DFT results

compound; symmetry; functional; remark; result
CdInPSe; R3m; GAM; -; "direction-averaged hole mass mh (harmonic mean) 0.158 m_0; G_Hill 23.65 GPa; Young's modulus (Voigt–Reuss–Hill average) 60.64 GPa; elastic stiffness constant C11 83.19 GPa; elastic stiffness constant C12 29.56 GPa"
Cs2AgRhF6; Fm-3m; BLYP; doubtful; direction-averaged hole mass mh (harmonic mean) 7.643 m_0
Y2Si3N6; C2/m; PBEsol; doubtful; direction-averaged hole mass mh (harmonic mean) 1.087 m_0
Pb6HgS6Se; R3m; LDA; -; direction-averaged hole mass mh (harmonic mean) 0.634 m_0
Al2Ga2TiO8; C2/m; LDA; doubtful; direction-averaged hole mass mh (harmonic mean) 3.380 m_0
Sb2OSe2; C2/m; rVV10; doubtful; direction-averaged hole mass mh (harmonic mean) 0.618 m_0
KBaHgBi; F-43m; r2SCAN; -; direction-averaged hole mass mh (harmonic mean) 0.413 m_0
CuNb2O6; P-1; HSE06; not the ground state; "direction-averaged hole mass mh (harmonic mean) 1.193 m_0; maximum atom-resolved spin moment 0.774 μ_B"
K2WO4; Fd-3m; PBEsol; -; "direction-averaged hole mass mh (harmonic mean) 2.890 m_0; G_Hill 21.28 GPa; Young's modulus (Voigt–Reuss–Hill average) 54.84 GPa; elastic stiffness constant C11 85.36 GPa; elastic stiffness constant C12 22.13 GPa"
BeCd2Zn5Se8; R3m; PBEsol; -; "direction-averaged hole mass mh (harmonic mean) 0.300 m_0; G_Hill 24.75 GPa; Young's modulus (Voigt–Reuss–Hill average) 65.48 GPa; elastic stiffness constant C11 96.59 GPa; elastic stiffness constant C12 42.73 GPa"
Mg2Zn4S2Te3Se; C2; LDA; -; "direction-averaged hole mass mh (harmonic mean) 0.292 m_0; MgZn2SSe2–MgZn2STe2 mixing energy (Imm2 endmembers as reference) -1.09 meV atom⁻¹"
GaAl5N5Sb; R3; PBEsol; -; "direction-averaged hole mass mh (harmonic mean) 0.853 m_0; G_Hill 72.25 GPa; Young's modulus (Voigt–Reuss–Hill average) 185.2 GPa; elastic stiffness constant C11 248.4 GPa; elastic stiffness constant C12 100.9 GPa"
ScInPbBr6; P312; OFR2; -; direction-averaged hole mass mh (harmonic mean) 1.585 m_0
GaAlB2As4; Amm2; LDA; -; "direction-averaged hole mass mh (harmonic mean) 0.184 m_0; G_Hill 66.36 GPa; Young's modulus (Voigt–Reuss–Hill average) 163.7 GPa; Poisson's ratio from the Hill-averaged bulk and shear moduli 0.233; hardness (Vickers, empirical estimate) 10.02 GPa"
TiHf2O6; P-31m; PBEsol; -; "direction-averaged hole mass mh (harmonic mean) 0.776 m_0; G_Hill 113.4 GPa; Young's modulus (Voigt–Reuss–Hill average) 289.6 GPa; elastic stiffness constant C11 394.4 GPa; elastic stiffness constant C12 178.9 GPa"
NaAg3ZrSe4; P-43m; WC; -; direction-averaged hole mass mh (harmonic mean) 0.637 m_0
Rb2LaBiS4; P2/m; r2SCAN+D4; -; direction-averaged hole mass mh (harmonic mean) 0.712 m_0
Mg2ZrS4; C2/m; LDA; -; direction-averaged hole mass mh (harmonic mean) 0.501 m_0
Al3P2As; I-4m2; LDA; -; "direction-averaged hole mass mh (harmonic mean) 0.306 m_0; G_Hill 47.08 GPa; Young's modulus (Voigt–Reuss–Hill average) 119.0 GPa; elastic stiffness constant C11 156.2 GPa; elastic stiffness constant C12 33.35 GPa"
Ga3BP3Sb; Amm2; r2SCAN; -; direction-averaged hole mass mh (harmonic mean) 0.214 m_0
BaBSe3; P1; mBEEF; doubtful; direction-averaged hole mass mh (harmonic mean) 2.259 m_0
Li5PO; P4/mmm; r2SCAN; -; direction-averaged hole mass mh (harmonic mean) 0.396 m_0
CsMg2Cd2P3; P4mm; r2SCAN; -; direction-averaged hole mass mh (harmonic mean) 0.649 m_0
InFeBr6; P-1; r2SCAN+rVV10; -; direction-averaged hole mass mh (harmonic mean) 0.746 m_0